{"formula": "tetragonal Ru6CoAg", "sg": "P4/mmm, no. 123", "xc": "PBEsol", "density of states within about 0.4 eV of the Fermi energy [states/eV per atom]": 1.280}
{"formula": "tetragonal Sc3IrRhSn", "sg": "I4/mmm, no. 139", "xc": "v2-sregTM", "density of states within about 0.4 eV of the Fermi energy [states/eV per atom]": 0.492}
{"formula": "tetragonal MgLaZn2In", "sg": "I-4m2, no. 119", "xc": "r²SCAN+SOC", "density of states within about 0.4 eV of the Fermi energy [states/eV per atom]": 0.496}
{"formula": "Sc8Si3Te4Se", "sg": "R-3m", "xc": "PBEsol", "density of states within about 0.4 eV of the Fermi energy [states/eV per atom]": 0.340}
{"formula": "trigonal Pt4Pd7Ni", "sg": "P-3m1, no. 164", "case": "substitutional cobalt on the palladium site (site 3 of 4), 14.3% Co", "xc": "HSE06", "density of states within about 0.4 eV of the Fermi energy [states/eV per atom]": 0.628, "spin polarization around the Fermi energy [%]": -52.54, "net μ_spin per cell [μ_B]": 7.095, "largest local spin magnetic moment μ_spin [μ_B]": 2.238}
{"formula": "PuPd5Al2", "sg": "C2/m", "case": "Sc substituting for Pu, 1 in 4", "xc": "r²SCAN", "density of states within about 0.4 eV of the Fermi energy [states/eV per atom]": 0.420, "spin polarization around the Fermi energy [%]": 15.23, "net μ_spin per cell [μ_B]": 4.78, "largest local spin magnetic moment μ_spin [μ_B]": 4.927}
{"formula": "ZrMoN2", "sg": "P-6m2", "xc": "HSE06", "density of states within about 0.4 eV of the Fermi energy [states/eV per atom]": 0.281}
{"formula": "orthorhombic TaW2SnS8", "sg": "Imm2, no. 44", "case": "neutral interstitial fluorine, 24-atom cell", "xc": "r²SCAN+rVV10+SOC", "remark": "doubtful: the cells may differ in a second way, such as a distortion that only some of them made, so their differences needn't come from the stated change", "density of states within about 0.4 eV of the Fermi energy [states/eV per atom]": 0.096}